Computed values

r²SCAN predicts that B₃V₂Zr₂ (C2/m, monoclinic) ((010)-plane biaxial strain: +1%) has a maximum distance from V to its first-shell neighbors of 2.120 Å and an out-of-plane strain normal to (010) of -0.615 %.

HSE predicts that ordered Zn₀.₅Hg₀.₅Se₀.₇₅S₀.₂₅ (Pm, monoclinic) has a theoretical Eg^dir of 1.044 eV and a median optical excitation energy of 5.713 eV.

GGA-PBEsol gives Co₂RuTa (I4/mmm, tetragonal) an E_form of -0.2 eV atom⁻¹.

r²SCAN predicts that As₂CuZr₂ (P6₃/mmc, hexagonal) has a density of 7.310 g cm⁻³, an average nearest-neighbour interatomic distance of 2.534 Å, a lattice parameter a of 3.959 Å, a unit cell dimension c of 13.25 Å and a mean bond length between the Cu site and its 3 nearest neighbours of 2.286 Å.

rVV10 gives C₉H₅N (P-1, triclinic) (remark: doubtful) an effective mass of electrons of 2.04 m_e.

LDA gives C16H16N2Se4 (P-1) a theoretical Eg^dir of 1.266 eV.

GGA-PBEsol gives BiSc₄Se₃ (Pmmm, orthorhombic) ([010] axis strained uniaxially by +2.4%) a DOS near EF (about ±0.2 eV) of 0.556 states/eV per atom, a strain-induced change in total energy of 6.166 meV atom⁻¹ and a uniaxial stress (+ tensile, − compressive) of 3.873 GPa.

rev-vdW-DF2 predicts that O (C2/m, monoclinic) (pressurized to 3 GPa) has a V/N of 10 Å³ per atom.

LDA gives Al₅Co₂Ni₂Ru (R3m, rhombohedral) a magnetization M of 0.0 Bohr magnetons per atom.

EAM (force field) predicts that Co₃Pd₈ (C2/m, monoclinic) has a Voigt–Reuss–Hill shear modulus of 58.66 GPa, a Hill Young's modulus EH of 160.3 GPa, a polycrystalline Poisson's ratio ν (Hill average) of 0.366, a vL (polycrystal) of 4.990 km/s, a polycrystalline transverse sound velocity of 2.292 km/s and a Debye temperature (elastic) of 319.8 K.

r²SCAN gives As₃SbTe₆ (P2₁/m, monoclinic) ((001)-plane biaxial strain: +3.6%) a theoretical Eg^dir of 0.555 eV.

SevenNet-0 (machine-learned potential) predicts that Fe₂GeHf (Fm-3m, cubic) has a vL (polycrystal) of 4.391 km/s, a polycrystalline transverse sound velocity of 1.540 km/s and a Debye temperature (elastic) of 218.8 K.

N12 predicts that In2ZnN (Cmcm) (+3% uniaxial strain along [100]) has a DOS near EF (about ±0.2 eV) of 0.229 states/eV per atom.

GGA-PBEsol gives Fe₄Ga₃Zn (R-3m, rhombohedral) a magnetization M of 0.5 Bohr magnetons per atom.

HSEsol gives Cu₂FePd (I-4m2, tetragonal) a magnetization M of 0.9 Bohr magnetons per atom.

GGA-PBEsol gives CaMnO₂ (P4/mmm, tetragonal) (at the lattice parameters of CaFeO₂) a DOS near EF (about ±0.2 eV) of 0.283 states/eV per atom, an average band velocity magnitude at EF of 2.529 10⁵ m/s, a spin polarisation near the Fermi level of -65.86 % and a maximum site-projected spin moment of 2.993 μB.